Computed values

formula; space group; theory; magnitude of the I quadrupole coupling constant [MHz]; highest pure quadrupole resonance frequency of iodine [MHz]
LuO(IO3); Pca2_1, no. 29; r²SCAN+rVV10; 964; 288